Calculated properties

DFT (r2SCAN) gives Ga4PtSr [Cmcm, No. 63] a colour CIELAB (L*) of 86, a colour CIELAB (a*) of -1, a colour CIELAB (b*) of 4 and a colour CIELAB (C*) of 4.
r2SCAN+U gives Co2Fe3Nb(PO4)6 [R3] an elastic constant (C11) of 241 GPa, an elastic constant (C12) of 114 GPa, an elastic constant (C13) of 88.9 GPa, an elastic constant (C33) of 199 GPa, an elastic constant (C44) of 45.8 GPa and an elastic constant (C14) of -0.9 GPa.
DFT (r2SCAN) gives Co2Ge2Lu [I4/mmm, No. 139] a mean Bader charge (Lu) of 1.70 e, a mean Bader charge (Co) of -0.28 e and a mean Bader charge (Ge) of -0.57 e.
r2SCAN shifted to the HSE06 gap predicts that BiMgO3 [R3] has a refractive index at 589 nm (across c) of 2.40 and a refractive index at 589 nm (along c) of 2.36.